Simulation summary

HSE06 run on NaSmF4 (space group P1, No. 1) (remark: 4f levels left out) finished: calculated least direct gap = 9.64 eV
G0W0 from r²SCAN (with r²SCAN's spin-orbit coupling added) run on MgCd3S4 (space group P-43m) finished: calculated least direct gap by G0W0 with spin-orbit coupling = 3.10 eV, calculated excess of the least direct gap over the band gap by G0W0 with spin-orbit coupling = 0.00 eV
r2SCAN run on Ho6As5Br (space group C2/m) finished: energy of formation = -1.77 eV per atom
r2SCAN run on HoAuIn (space group P-62m) (remark: 4f moments left out) finished: net moment = 0.00 μB per atom
r2SCAN run on Li3URh4 (space group P4/mmm, No. 123) finished: volume = 14.1 Å³ per atom
LDA run on Sc5As4Te (space group Immm), (010) surface finished: surface energy = 0.72 J/m²
r2SCAN run on SnGe3(210) (space group P-4m2, No. 115) finished: work function = 4.59 eV
r²SCAN+rVV10 run on Pb2SeS(10-14) (space group R-3m, No. 166) finished: ionization potential = 4.52 eV
optB86b-vdW run on Sb4SiTe7 (space group P-3m1) finished: density = 6.26 g/cm³, energy above competing phases = 40 meV/atom
PBEsol run on BaCu2SnSe4 (barium copper tin selenide) (space group Ama2, No. 40) finished: bulk modulus = 41 GPa
HSE06 run on MgCdSi2As4 (space group I-4) finished: net moment = 0.00 μB per atom
r2SCAN run on YNi4Pt(041) (space group Cmmm, No. 65) finished: surface energy = 2.08 J/m²
r²SCAN+rVV10 run on Ac2Ga2Te (space group R-3m), neutral Te vacancy finished: change of the net moment by a vacancy = 0.00 μB
r2SCAN run on Zn8TeSe7 (space group F-43m), (110) surface finished: surface energy = 0.39 J/m²
HSE06, as a correction to r²SCAN+rVV10 run on AgCdGaTe3(110) (space group I-42d, No. 122), against: TiO2 finished: ionisation energy by HSE06 = 5.45 eV, electron affinity by HSE06 = 4.12 eV
r2SCAN run on Sr3In4O9 (space group R32, No. 155) finished: volume = 14.7 Å³ per atom